Calculated properties

Crystal  System  Method  Near-Fermi-level density of states (DOS, window half-width ≈ 0.2 eV) [states/eV per atom]  Isotropically averaged Drude plasma energy [eV]  Direction-averaged ρλ [10⁻¹⁶ Ω m²]  Strain energy per atom [meV atom⁻¹]  Uniaxial stress (tension positive) [GPa]
B2 cobalt aluminide  +2.25% [110] uniaxial strain  PBEsol  0.424  4.003  17.10  5.678  7.042